DFT results

Calculations on polar orthorhombic (Pca21) ZrO2 ((101) film at +1% biaxial strain) with r2SCAN+rVV10 yield a cell volume divided by the number of cation sites of 34.28 Å3, a mean anion polar displacement (fluorite reference) of 0.278 Å and a half the trace of the in-plane stress tensor (tensile positive) of 3.5 GPa. With r2SCAN on r2SCAN+rVV10 geometries, we obtain for a surface O atom (bonded to 2 Hf, and to Ti of the adsorbate; 0.6 Å below the adsorbate-free surface's top heavy atom) beside intact adsorbed TiCl4 on hydroxylated monoclinic HfO2(-111), with 2.3 terminal OH and 2.3 bridging OH per nm² (coverage 0.76 per nm²) (remark: a bond of the surface opens) a ground-state q_Bader(O) of -1.15 e and a QTAIM charge of O in the presence of the core hole, including the hole's charge of -0.74 e.